HSE06 run on orthorhombic MgBaSiSe4 [#40] finished: calculated band gap = 3.40 eV
PBE linear response run on tetragonal MnCaGe [#129], transition: Néel finished: Curie-Weiss temperature by linear response = -1730 K
HSE06 run on β-TeI [C2/m] finished: calculated band gap = 1.16 eV; vs expt.: band gap = 0.78 eV (β, single crystal, thermal gap from conductivity, electrical conductivity vs temperature)
r2SCAN run on orthorhombic NiSeO3 [#62] finished: formation energy = -0.98 eV per atom; vs expt.: NiSeO3 (phase not stated): formation enthalpy = -135.6 kcal/mol (298 K)
HSE06 run on hexagonal MgCaN2 [#194] finished: formation energy = -0.44 eV per atom
r2SCAN+rVV10 run on orthorhombic MnMgTe2 [#44] finished: formation energy = -0.76 eV per atom
r2SCAN+U run on orthorhombic CrFeO3 [#36] finished: largest atomic moment = 3.84 μB, magnetisation = 0.00 T, lead of parallel spins over the best other order = -130 meV per magnetic atom
r2SCANh run on orthorhombic Li2SiS3 [#36] finished: calculated band gap = 4.12 eV